Simulation summary

Task: estimate the PBEsol result for Hf2ZrSe4Te2 (space group P3m1).
Answer: density of electronic states g(E) within roughly 0.2 eV on either side of the Fermi level 0.205 states/eV per atom

Task: estimate the PBEsol result for HfZrO4 (space group Pc) (+0.5% biaxial strain in the (010) plane).
Answer: lowest optical-branch frequency at the BZ center (negative for an imaginary mode) 104.4 cm^-1, average high-frequency dielectric constant 5.117 and polarization-averaged long-wavelength refractive index 2.262